With r2SCAN ΔSCF on r2SCAN+rVV10 geometries, we obtain for a C atom (bonded to H, 2 C and Hf; one of 5 alike) of intact adsorbed HfCp(NMe2)3 on fluorinated (-111) facet of m-HfO2 (θ_F = 18.3 nm⁻²) (coverage 0.76 per nm²) (remark: not checked against measurements; the surface is metastable, as it has a lower form; a bond of the surface opens) a C 1s XPS chemical shift vs. C bonded to H, 2 C and Hf in the free HfCp(NMe2)3 molecule of 1.29 eV, an initial-state part of the C 1s shift (relative to C bonded to H, 2 C and Hf in gaseous HfCp(NMe2)3) of 2.13 eV and a screening (final-state) part of the C 1s binding-energy shift vs. C bonded to H, 2 C and Hf in gas-phase cyclopentadienyltris(dimethylamido)hafnium of -0.84 eV. Calculations on a C atom (in C5H9O2; bonded to 2 C and O) of reacted acetylacetone (enol) (turned into C5H9O2 (with H from the slab, on Si)) on α-cristobalite SiO2(101), 4.9 Si-H nm⁻² (coverage 0.61 per nm²) with r2SCAN ΔSCF on r2SCAN+rVV10 geometries (remark: not checked against measurements; other products may be lower) yield a shift in carbon 1s binding energy from that of carbon bonded to O and 2 C in gaseous acetylacetone at heavy-atom distances of 1.31, 1.38 and 1.49 Å of -1.42 eV, an initial-state part of the C 1s shift (relative to C bonded to O and 2 C in gaseous Hacac, 1.31, 1.38 and 1.49 Å from its heavy neighbours) of -0.83 eV and a final-state (screening) part of the C 1s shift (relative to C bonded to O and 2 C in gaseous Hacac, 1.31, 1.38 and 1.49 Å from its heavy neighbours) of -0.59 eV. Calculations on a C atom (in C3H9Si; bonded to 3 H and Si; one of 3 alike) of reacted SiMe3Cl (split into C3H9Si (on O) and Cl (on Al)) on hydroxylated α-Al2O3(0001) (5.1 terminal OH/nm², 5.1 bridging OH/nm²) (coverage 0.73 per nm²) with PBEsol ΔSCF on r2SCAN+rVV10 geometries (remark: not checked against measurements; other products may be lower) yield a C 1s XPS chemical shift vs. C bonded to 3 H and one Si in gas-phase TMCS of 0.22 eV. With r2SCAN ΔSCF on r2SCAN+rVV10 geometries, we obtain for a C atom (bonded to 3 H and C) of intact adsorbed EtSH on non-passivated (11-20) surface of 4H-SiC (coverage 0.93 per nm²) (remark: not checked against measurements; at best metastable, as a reacted form is lower) a C 1s ΔBE vs. C bonded to 3 H and C in EtSH gas of -0.22 eV, an initial-state part of the C 1s shift (relative to C bonded to 3 H and C in gaseous EtSH) of 1.21 eV and a final-state (screening) part of the C 1s shift (relative to C bonded to 3 H and C in gaseous EtSH) of -1.43 eV. With r2SCAN ΔSCF on r2SCAN+rVV10 geometries, we obtain for a C atom (bonded to 3 H and C; one of 2 alike) of intact adsorbed acetylacetone (enol) on bare Si(111), with adatoms and rest atoms (2×2) (coverage 0.65 per nm²) (remark: not checked against measurements; the real surface's full reconstruction is left out; at best metastable, as a reacted form is lower) a core-level C 1s binding-energy shift relative to C bonded to 3 H and C in gaseous Hacac, a mean over 2 such atoms of -1.72 eV, an initial-state part of the C 1s shift (relative to C bonded to 3 H and C in gaseous Hacac, a mean over 2 such atoms) of 0.19 eV and a final-state (screening) part of the C 1s shift (relative to C bonded to 3 H and C in gaseous Hacac, a mean over 2 such atoms) of -1.91 eV. Calculations on a C atom (bonded to 3 H and Al; one of 3 alike) of intact adsorbed AlMe3 on β-Si3N4(0001) with 6.0 F and 6.0 NH per nm² (coverage 0.67 per nm²) with PBEsol ΔSCF on r2SCAN+rVV10 geometries (remark: not checked against measurements; at best metastable, as a reacted form is lower) yield a C 1s XPS chemical shift vs. gas-phase Al(CH3)3 (its C bonded to 3 H and Al) of -1.32 eV.